Simulation summary

oxygen interstitial (O_i) in amorphous InGaZnO4, charge -2, as an oxide ion, with O bonded to Zn at 1.99 Å, In at 2.07 Å, In at 2.20 Å, In at 2.21 Å / r2SCAN (remark: a learned potential made the glass) / highest harmonic vibrational frequency of the defect atoms (host fixed) 546 cm^-1 / net atomic charge of that O from Bader analysis -1.26 e